transition-state theory on RPBE//r²SCAN+rVV10 predicts that the etch step NF3(g) → F (on 1 Ti) + NF2 (on 1 Ti), where the NF2 is held only through its F, with no bond from its N to the surface (NF3 breaking its N-F bond) on tetragonal SrTiO3(001) (clean, TiO2-terminated) (1.21 nm² surface cell) (remark: not checked against measurements; its electronic state is in doubt) has a log10 of the reaction rate per free site (s⁻¹) from the gas at 1 Torr and 25 °C of -4.4, a log10 of the reaction rate per free site (s⁻¹) from the gas at 1 Torr and 250 °C of -1.3 and a log10 of the reaction rate per free site (s⁻¹) from the gas at 1 Torr and 600 °C of 0.5.

transition-state theory on HSE06-D3(BJ)//r²SCAN+rVV10 predicts that the reaction SiH3Cl(g) → SiH2Cl* + H* (dissociative adsorption) at the two atoms of one dimer (bare Si and bare Si) on otherwise H-covered Si(001)-2×1 (2.36 nm² cell) (remark: r2SCAN+rVV10 missed its lab check on barriers) has a log10 of the reaction rate per free site in s⁻¹ from the gas at 1 Torr and 600 °C of 4.1, a log10 of the reaction rate per free site in s⁻¹ from the gas at 1 Torr and 800 °C of 3.7, a log10 of the reaction rate per free site in s⁻¹ from the gas at 1 Torr and 1000 °C of 3.5, a log10(k/s⁻¹) from the adsorbed state at 400 °C of 11.7, a log10(k/s⁻¹) from the adsorbed state at 600 °C of 11.8 and a log10(k/s⁻¹) from the adsorbed state at 800 °C of 11.8.

transition-state theory on ωB97M-V//r²SCAN+rVV10 predicts that the etch step (*O)SiF3 + HCl(g) → *OH + SiClF3(g) (HCl breaking the last Si-O back bond; once the site has reacted with 2 HF) on silanol-terminated alpha-cristobalite SiO2 (101) surface, 4.9 OH nm⁻², all single silanols (1.63 nm² surface cell) (remark: r2SCAN+rVV10 missed its lab check on barriers) has a log10 of the reaction rate per free site (s⁻¹) from the gas at 1 Torr and 25 °C of -15.1, a log10 of the reaction rate per free site (s⁻¹) from the gas at 1 Torr and 250 °C of -7.8, a log10 of the reaction rate per free site (s⁻¹) from the gas at 1 Torr and 600 °C of -3.9, a log10(k/s⁻¹) from the adsorbed state at 25 °C of -11.9, a log10(k/s⁻¹) from the adsorbed state at 250 °C of -1.8 and a log10(k/s⁻¹) from the adsorbed state at 600 °C of 3.5.

transition-state theory on rev-vdW-DF2//r²SCAN+rVV10 predicts that the reaction C2H2(g) → C2H2* (addition to dangling bonds; one C atom bonds to each site) at the two atoms of one dimer (bare Ge and bare Ge) on bare silicon (001) wafer surface, 2×1 reconstructed (2.36 nm² surface cell) (remark: r2SCAN+rVV10 missed its lab check on barriers) has a log10 of the reaction rate per free site in s⁻¹ from the gas at 1 Torr and 400 °C of 4.5, a log10 of the reaction rate per free site in s⁻¹ from the gas at 1 Torr and 600 °C of 4.1, a log10 of the reaction rate per free site in s⁻¹ from the gas at 1 Torr and 800 °C of 3.9, a log10 of the reaction rate per free site in s⁻¹ from the gas at 1 Torr and 1000 °C of 3.8, a log10(k/s⁻¹) from the adsorbed state at 400 °C of 10.4 and a log10(k/s⁻¹) from the adsorbed state at 600 °C of 10.7.